We ran r2SCAN shifted to the HSE06 gap on orthorhombic ThBrF3 [Pnma, no. 62] and found that its refractive index n along [100] at λ = 589 nm is 1.82, its index of refraction along b at a wavelength of 589 nm is 1.87 and its refractive index for 589 nm light polarised parallel to the c-axis is 1.82. We ran r2SCAN shifted to the HSE06 gap on alpha-Hf2O(PO4)2 and found that its n (λ = 589 nm, E at 58° to a) is 1.75, its index of refraction along b at a wavelength of 589 nm is 1.76 and its n at 589 nm along the indicatrix axis 16° from the crystallographic c axis is 1.76. We ran r2SCAN+rVV10 shifted to the HSE06 gap on orthorhombic MnSbSe2Br [Pnma, no. 62] and found that its refractive index n along [100] at λ = 589 nm is 3.25, its index of refraction along b at a wavelength of 589 nm is 3.84 and its refractive index for 589 nm light polarised parallel to the c-axis is 3.57. When monoclinic C3H6N8O [P21/c, no. 14] is calculated with r2SCAN+rVV10 shifted to the HSE06 gap, the n at 589 nm along the indicatrix axis 5° from the crystallographic c axis is 1.49, the index of refraction along b at a wavelength of 589 nm is 1.91 and the refractive index at 589 nm for light polarized almost perpendicular to the bc plane is 1.97. We ran r2SCAN+rVV10 shifted to the HSE06 gap on monoclinic lithium thallium cerium sulfide (LiTl3Ce2S6) [C2/m, no. 12] and found that its index of refraction along b at a wavelength of 589 nm is 3.41, its n (λ = 589 nm, E at 9° to a) is 3.41 and its RI at 589 nm (close to the ab-plane normal) is 3.45. We ran r2SCAN shifted to the HSE06 gap on orthorhombic bismuth tantalum tungsten oxide (BiTaW2O10) [Amm2, no. 38] and found that its refractive index n along [100] at λ = 589 nm is 2.63, its index of refraction along b at a wavelength of 589 nm is 2.57 and its refractive index for 589 nm light polarised parallel to the c-axis is 2.34. When rhombohedral PbTi(BO3)2 [R-3, no. 148] is calculated with r2SCAN shifted to the HSE06 gap, the real part of the refractive index at 589 nm with the electric field perpendicular to c is 2.17 and the refractive index for 589 nm light polarised parallel to the c-axis is 2.08. When monoclinic Ga4GeSe7 [Pc, no. 7] is calculated with r2SCAN+rVV10 shifted to the HSE06 gap, the index of refraction along b at a wavelength of 589 nm is 2.80, the n (λ = 589 nm, E at 5° to a) is 2.81 and the RI at 589 nm (close to the ab-plane normal) is 2.93. We ran r2SCAN shifted to the HSE06 gap + SOC on rhombohedral Cs2TlSbF6 [R3, no. 146] and found that its real part of the refractive index at 589 nm with the electric field perpendicular to c is 1.72 and its refractive index for 589 nm light polarised parallel to the c-axis is 1.69. When Ag3CuS2 [I41/a] is calculated with r2SCAN shifted to the HSE06 gap, the real part of the refractive index at 589 nm with the electric field perpendicular to c is 3.39 and the refractive index for 589 nm light polarised parallel to the c-axis is 3.18. We ran r2SCAN shifted to the HSE06 gap on orthorhombic LaAuOSe [Cmme, no. 67] and found that its refractive index n along [100] at λ = 589 nm is 3.28, its index of refraction along b at a wavelength of 589 nm is 3.08 and its refractive index for 589 nm light polarised parallel to the c-axis is 2.93. We ran r2SCAN shifted to the HSE06 gap on trigonal Sr6N3H2Br [P-3m1, no. 164] and found that its real part of the refractive index at 589 nm with the electric field perpendicular to c is 2.29 and its refractive index for 589 nm light polarised parallel to the c-axis is 2.37. We ran r2SCAN+rVV10 shifted to the HSE06 gap on triclinic H2S·2HF [P1, no. 1] and found that its n(589 nm) at 30° from the b axis is 1.44, its n (λ = 589 nm, E at 52° to a) is 1.47 and its n at 589 nm along the indicatrix axis 38° from the crystallographic c axis is 1.51. We ran r2SCAN+rVV10 shifted to the HSE06 gap on triclinic C9H3BrOS2 [P-1, no. 2] and found that its n(589 nm) at 53° from the b axis is 1.98, its n at 589 nm along the indicatrix axis 33° from the crystallographic c axis is 2.06 and its n(589 nm) at 51° from the b axis is 2.43. We ran r2SCAN+U shifted to the HSE06 gap on Fe-langasite Sr3Fe3TaSi2O14 and found that its real part of the refractive index at 589 nm with the electric field perpendicular to c is 1.87 and its refractive index for 589 nm light polarised parallel to the c-axis is 1.93. When rhombohedral rubidium cadmium uranium sulfide (Rb2CdU3S8) [R3m, no. 160] is calculated with r2SCAN+rVV10 shifted to the HSE06 gap, the real part of the refractive index at 589 nm with the electric field perpendicular to c is 3.30 and the refractive index for 589 nm light polarised parallel to the c-axis is 1.99. When triclinic Mn3Cr2V(PO4)6 [P1, no. 1] is calculated with r2SCAN+U shifted to the HSE06 gap, the n at 589 nm along the indicatrix axis 42° from the crystallographic c axis is 1.93, the n(589 nm) at 21° from the b axis is 2.00 and the n (λ = 589 nm, E at 44° to a) is 2.07. We ran r2SCAN+rVV10 shifted to the HSE06 gap on monoclinic BF3 [P21/c, no. 14] and found that its n (λ = 589 nm, E at 53° to a) is 1.31, its index of refraction along b at a wavelength of 589 nm is 1.32 and its n at 589 nm along the indicatrix axis 36° from the crystallographic c axis is 1.34. When rhombohedral Ni2Fe3Cr(PO4)6 [R3, no. 146] is calculated with r2SCAN+U shifted to the HSE06 gap, the real part of the refractive index at 589 nm with the electric field perpendicular to c is 1.34 and the refractive index for 589 nm light polarised parallel to the c-axis is 1.64. When tetragonal calcium zinc nickel fluoride (CaZnNiF6) [P42nm, no. 102] is calculated with r2SCAN+U shifted to the HSE06 gap, the real part of the refractive index at 589 nm with the electric field perpendicular to c is 1.49 and the refractive index for 589 nm light polarised parallel to the c-axis is 1.52. When BaTeSe3 [P21/m] is calculated with r2SCAN+rVV10 shifted to the HSE06 gap, the n at 589 nm along the indicatrix axis 3° from the crystallographic c axis is 2.85, the refractive index at 589 nm for light polarized almost perpendicular to the bc plane is 3.29 and the index of refraction along b at a wavelength of 589 nm is 4.11. When NaN3 [C2/m] is calculated with r2SCAN shifted to the HSE06 gap, the index of refraction along b at a wavelength of 589 nm is 1.40, the n (λ = 589 nm, E at 16° to a) is 1.40 and the n at 589 nm along the indicatrix axis 32° from the crystallographic c axis is 2.33. When NaN3 (R-3m) is measured, the refractive index is 1.38 (in the basal plane). We ran r2SCAN shifted to the HSE06 gap on Tl3ZrF7 [R3m] and found that its real part of the refractive index at 589 nm with the electric field perpendicular to c is 1.84 and its refractive index for 589 nm light polarised parallel to the c-axis is 1.78. When monoclinic sodium neodymium promethium telluride (Na2NdPmTe4) [P2/m, no. 10] is calculated with r2SCAN+rVV10 shifted to the HSE06 gap, the refractive index at 589 nm normal to the ab plane is 2.84, the index of refraction along b at a wavelength of 589 nm is 3.18 and the refractive index n along [100] at λ = 589 nm is 3.18. We ran r2SCAN+rVV10 shifted to the HSE06 gap on C15H13FN2O3 [P-1] and found that its n(589 nm) at 43° from the b axis is 1.52, its n (λ = 589 nm, E at 24° to a) is 1.96 and its n at 589 nm along the indicatrix axis 47° from the crystallographic c axis is 2.14. We ran r2SCAN+rVV10 shifted to the HSE06 gap on monoclinic Na2GeSe3 [P21/c, no. 14] and found that its refractive index at 589 nm normal to the ab plane is 2.42, its index of refraction along b at a wavelength of 589 nm is 2.47 and its refractive index n along [100] at λ = 589 nm is 2.50. When trigonal cesium magnesium vanadium chloride (Cs2MgVCl6) [P-3m1, no. 164] is calculated with r2SCAN+U+rVV10 shifted to the HSE06 gap, the real part of the refractive index at 589 nm with the electric field perpendicular to c is 1.72 and the refractive index for 589 nm light polarised parallel to the c-axis is 1.74. When CsTl2AcCl6 [R3] is calculated with r2SCAN shifted to the HSE06 gap + SOC, the real part of the refractive index at 589 nm with the electric field perpendicular to c is 1.84 and the refractive index for 589 nm light polarised parallel to the c-axis is 1.81. When monoclinic barium copper oxide (Ba4Cu2O7) [P21/c, no. 14] is calculated with r2SCAN shifted to the HSE06 gap, the refractive index at 589 nm for light polarized almost perpendicular to the bc plane is 2.87, the n at 589 nm along the indicatrix axis 3° from the crystallographic c axis is 2.89 and the index of refraction along b at a wavelength of 589 nm is 2.99. We ran r2SCAN+rVV10 shifted to the HSE06 gap on monoclinic sodium thallium protactinium telluride (NaTl2PaTe4) [P2/m, no. 10] and found that its n (λ = 589 nm, E at 33° to a) is 3.25, its index of refraction along b at a wavelength of 589 nm is 3.80 and its n at 589 nm along the indicatrix axis 15° from the crystallographic c axis is 3.93. We ran r2SCAN shifted to the HSE06 gap on trigonal lithium barium cobalt hydride (LiBaCoH6) [P312, no. 149] and found that its real part of the refractive index at 589 nm with the electric field perpendicular to c is 1.95 and its refractive index for 589 nm light polarised parallel to the c-axis is 1.99. When monoclinic tantalum selenide (Ta2Se9) [C2/c, no. 15] is calculated with r2SCAN+rVV10 shifted to the HSE06 gap, the index of refraction along b at a wavelength of 589 nm is 2.98, the refractive index at 589 nm for light polarized almost perpendicular to the bc plane is 3.09 and the n at 589 nm along the indicatrix axis 9° from the crystallographic c axis is 4.75.